SevenNet-0 (machine-learned potential) run on monoclinic WTaCN [Pm], +1.5% equibiaxial strain in (001) finished: energy relative to the unstrained structure = 7.702 meV per atom, direction-averaged in-plane stress σip (positive for tension) = 7.236 GPa
PBEsol run on Mo₂GaC MAX phase [P6₃/mmc], -2.4% equibiaxial strain in (0001) (remark: doubtful) finished: energy relative to the unstrained structure = 10.26 meV per atom
Tersoff (force field) run on trigonal ordered Ge₀.₂₅Si₀.₇₅ [P3m1], +3% equibiaxial strain in (0001) finished: energy relative to the unstrained structure = 22.96 meV per atom, direction-averaged in-plane stress σip (positive for tension) = 5.687 GPa
PET-MAD-S 1.6+D3(BJ) (machine-learned potential) run on monoclinic AlCl₃ [C2/m], -2.25% equibiaxial strain in (001) finished: energy relative to the unstrained structure = 7.921 meV per atom, direction-averaged in-plane stress σip (positive for tension) = -2.682 GPa
PBEsol+D3 run on trigonal Te [P3121], -0.75% biaxial strain in the (0001) plane finished: energy relative to the unstrained structure = 0.640 meV per atom, direction-averaged in-plane stress σip (positive for tension) = -0.501 GPa
LDA run on tetragonal ordered In₀.₅Ga₀.₅N [P4̄m2], +4.5% uniaxial deformation along [001] finished: energy relative to the unstrained structure = 10.74 meV per atom, longitudinal stress in uniaxial tension (+) or compression (−) = 6.531 GPa
PET-OMat-S (machine-learned potential) run on hexagonal MgCo₆Ge₃Si₃ [P6̄m2], -2.4% equibiaxial strain in (0001) finished: energy relative to the unstrained structure = 15.98 meV per atom, direction-averaged in-plane stress σip (positive for tension) = -9.039 GPa
PET-MAD-S 1.6+D3(BJ) (machine-learned potential) run on Ga2SeS [P-6m2], -2.4% uniaxial strain along [11-20] finished: energy relative to the unstrained structure = 4.464 meV per atom, longitudinal stress in uniaxial tension (+) or compression (−) = -2.637 GPa